Computed values

amorphous InGaZnO4 (cooled at 270 K/ps), O atom (bonded to 2 In and 1 Ga at 1.87 to 2.20 Å), defect-free, quenched sample 2 by HSE06 on r²SCAN geometries (remark: such values missed their lab check; a learned potential made the glass) -> ¹⁷O quadrupolar coupling constant C_Q 6.30 MHz
surface decomposition of SiHCl2* to SiCl2* + H* on the Si termination of NiSi2(111) by rev-vdW-DF2 (remark: this method missed its lab check) -> energy barrier for the surface reaction from the adsorbed initial state 0.88 eV